Computed values

compound & space group & method & bulk modulus B$_0$ [GPa] \\
\hline
Li$_4$RuH$_6$ & R$\bar{3}$c, rhombohedral & r2SCAN+rVV10 & 35 \\
Os3O6Br4 & Pmmm & r2SCAN+rVV10 & 75 \\